| Compound | System | Method | Remark | Mean CN_eff(La) | Mean La bond distance [angstrom] | Average atoms-in-molecules (AIM) charge on lanthanum [e] | Shortest La–H distance [angstrom] | Mean Δ(bond vector) far from dopants [angstrom] |
|---|---|---|---|---|---|---|---|---|
| free-standing HfO₂ slab (parent phase: antipolar orthorhombic Pbca, orientation: (001), cation layers: 6) | indexed to 10.0 Å × 5.2 Å × 5.0 Å, uncovered surfaces, 1 La for Hf and 1 H_i per 52 Å² of cell area, dopants in the outermost cation layer | r²SCAN+rVV10 | not checked against measurements | 5.5 | 2.417 | 2.17 | 3.11 | 0.00 |